Simulation summary

With r²SCAN+rVV10 with HSE06 band edges, we obtain for the rock-salt potassium fluoride (100)/hexagonal calcium monophosphide (10-10) heterojunction a band offset VBM(KF) − VBM(CaP) of -7.27 eV and a band offset CBM(KF) − CBM(CaP) of 0.101 eV.
With r²SCAN+rVV10 with HSE06 band edges, we obtain for the tetragonal lead chlorofluoride (001)/cubic germanium telluride (100) heterojunction a band offset VBM(PbClF) − VBM(GeTe) of -3.53 eV and a band offset CBM(PbClF) − CBM(GeTe) of 0.474 eV.
With r²SCAN+rVV10 with HSE06 band edges, we obtain for the rhombohedral Ba3Nb2O8(01-12)/cubic silicon(100) heterojunction, coincidence cell 2 a band offset VBM(Ba3Nb2O8) − VBM(Si) of -2.84 eV and a band offset CBM(Ba3Nb2O8) − CBM(Si) of 2.24 eV.
Calculations on the rock-salt potassium fluoride (100)/aragonite-type lanthanum borate (101) heterojunction with r²SCAN+rVV10 with HSE06 band edges yield a band offset VBM(KF) − VBM(LaBO3) of -1.94 eV and a band offset CBM(KF) − CBM(LaBO3) of -0.278 eV.